Simulation summary

Within r2SCAN+rVV10, RbKEu2Bi2 (P4mm) is found to have a nearest neighbours (Eu–Bi) of 3.31 Å, a nearest neighbours (K–Bi) of 3.60 Å and a nearest neighbours (Rb–Bi) of 3.64 Å. Na2TiPoO6 (R3) was studied in r2SCAN meta-GGA, where its nearest neighbours (Ti–O) equals 1.91 Å, its nearest neighbours (Po–O) equals 2.02 Å and its nearest neighbours (Na–O) equals 2.32 Å. Within r2SCAN+rVV10, trigonal Ag2Te (#164) is found to have a nearest neighbours (Ag–Te) of 2.80 Å. Sc6NiPd5 (Immm) was studied in r2SCAN meta-GGA, where its nearest neighbours (Sc–Ni) equals 2.78 Å and its nearest neighbours (Sc–Pd) equals 2.81 Å. HfNiSi (F-43m) was studied in r2SCAN meta-GGA, where its nearest neighbours (Hf–Ni) equals 2.49 Å and its nearest neighbours (Ni–Si) equals 2.49 Å. Zr3CoNiIrAl3 (P-6) was studied in r2SCAN meta-GGA, where its nearest neighbours (Ni–Al) equals 2.44 Å, its nearest neighbours (Zr–Co) equals 2.69 Å and its nearest neighbours (Ir–Al) equals 2.70 Å. Within r2SCAN+rVV10, cubic Fr2NpBr6 (#225) is found to have a nearest neighbours (Np–Br) of 2.76 Å and a nearest neighbours (Fr–Br) of 3.91 Å. Within r2SCAN meta-GGA, SrLa3Rh4O12 (Pm) is found to have a nearest neighbours (Rh–O) of 2.02 Å, a nearest neighbours (La–O) of 2.37 Å and a nearest neighbours (Sr–O) of 2.42 Å. Rh5Pt6In (Cmmm) was studied in r2SCAN meta-GGA, where its nearest neighbours (Rh–Rh) equals 2.70 Å, its nearest neighbours (Pt–Pt) equals 2.73 Å, its nearest neighbours (Rh–Pt) equals 2.73 Å and its nearest neighbours (Rh–In) equals 2.78 Å. orthorhombic CaCuO2 (#62) was studied in r2SCAN+U, where its nearest neighbours (Cu–O) equals 1.94 Å and its nearest neighbours (Ca–O) equals 2.36 Å. Within r2SCAN meta-GGA, cubic La12Ni6Au (#204) is found to have a nearest neighbours (Ni–Ni) of 2.58 Å, a nearest neighbours (La–Ni) of 2.74 Å and a nearest neighbours (La–Au) of 3.60 Å. Within r2SCAN+rVV10, C7H6Cu2I2N2 (P21/c) is found to have a nearest neighbours (N–H) of 1.01 Å, a nearest neighbours (C–H) of 1.08 Å, a nearest neighbours (C–N) of 1.32 Å, a nearest neighbours (Cu–N) of 1.98 Å and a nearest neighbours (Cu–I) of 2.55 Å. Within r2SCAN meta-GGA, rhombohedral Ca3Ta3VN8 (#166) is found to have a nearest neighbours (V–N) of 2.09 Å, a nearest neighbours (Ta–N) of 2.10 Å and a nearest neighbours (Ca–N) of 2.40 Å. monoclinic In2Sn2Se5 (#12) was studied in r2SCAN+rVV10, where its nearest neighbours (In–Se) equals 2.53 Å and its nearest neighbours (Sn–Se) equals 2.81 Å. tetragonal Sb2O2BrCl (#99) was studied in r2SCAN+rVV10, where its nearest neighbours (Sb–O) equals 2.25 Å, its nearest neighbours (Sb–Cl) equals 2.99 Å and its nearest neighbours (Sb–Br) equals 3.09 Å. monoclinic Ca5Zn4 (#14) was studied in r2SCAN meta-GGA, where its nearest neighbours (Zn–Zn) equals 2.53 Å and its nearest neighbours (Ca–Zn) equals 3.02 Å. Within r2SCAN meta-GGA, rhombohedral TlPaF6 (#166) is found to have a nearest neighbours (Pa–F) of 2.10 Å and a nearest neighbours (Tl–F) of 2.93 Å. orthorhombic Ti3Pd4Sn (#51) was studied in r2SCAN meta-GGA, where its nearest neighbours (Ti–Pd) equals 2.71 Å and its nearest neighbours (Pd–Sn) equals 2.82 Å. Within r2SCAN+rVV10, triclinic C12H18Cl2N2PdS (#2) is found to have a nearest neighbours (H–C) of 1.08 Å, a nearest neighbours (N–C) of 1.32 Å, a nearest neighbours (C–S) of 1.81 Å, a nearest neighbours (N–Pd) of 2.11 Å and a nearest neighbours (Pd–Cl) of 2.31 Å. orthorhombic Cs2LiCrS4 (#70) was studied in r2SCAN+rVV10, where its nearest neighbours (Cr–S) equals 2.12 Å, its nearest neighbours (Li–S) equals 2.36 Å and its nearest neighbours (Cs–S) equals 3.48 Å. orthorhombic CrOCl (#59) was studied in r2SCAN+U+rVV10, where its nearest neighbours (Cr–O) equals 1.98 Å and its nearest neighbours (Cr–Cl) equals 2.33 Å. monoclinic C6H3Ag2ClO4S (#14) was studied in r2SCAN+rVV10, where its nearest neighbours (H–C) equals 1.08 Å, its nearest neighbours (C–O) equals 1.31 Å, its nearest neighbours (C–C) equals 1.38 Å, its nearest neighbours (O–S) equals 1.46 Å, its nearest neighbours (C–Cl) equals 1.74 Å and its nearest neighbours (Ag–O) equals 2.29 Å. Within r2SCAN meta-GGA, orthorhombic NiGa2Al6 (#71) is found to have a nearest neighbours (Ni–Al) of 2.39 Å and a nearest neighbours (Ga–Al) of 2.61 Å. Within r2SCAN+rVV10, AmSe (Fm-3m) is found to have a nearest neighbours (Am–Se) of 3.00 Å.